DFT results

| crystal | symmetry | theory | formation energy per atom [eV atom⁻¹] |
|---|---|---|---|
| Au1 Ge1 Pb1 | P63mc | r2SCAN+rVV10 | 0.1 |